First-principles data

We ran r2SCAN on Mg2CdZn2Se5 [I-4m2] and found that its electron band mass is 0.16 m₀.
When bismuth oxyselenide [I4/mmm] is calculated with PBEsol, the calculated minimum direct band gap is 1.440 eV.